HSE06+D3 gives TiSe2S (P21/m) a ΔE<sub>mix</sub> vs. P21/m TiS<sub>3</sub> and P21/m TiSe<sub>3</sub> of 6.117 meV atom⁻¹. r2SCAN+D3(BJ) gives tetragonal Ba<sub>4</sub>Ga<sub>6</sub>Al<sub>8</sub>SiGe (I-42m, tetragonal) (remark: doubtful) a density of states within about 0.4 eV of the Fermi energy of 0.195 states/eV per atom. r2SCAN meta-GGA predicts that a Sn atom occupying a Nb lattice site (Sn<sub>Nb</sub>) (site 2 of 5) in trigonal TiNb<sub>5</sub>Al<sub>2</sub>C<sub>4</sub> (P3m1, trigonal) (site fraction 1/20) has a density of states within about 0.4 eV of the Fermi energy of 0.331 states/eV per atom. r2SCAN meta-GGA predicts that a (010) slab of monoclinic Ca<sub>3</sub>YZr<sub>2</sub>N<sub>6</sub> (C2/m, monoclinic) (5.0 Å thick) has a surface formation energy of 2.45 J/m².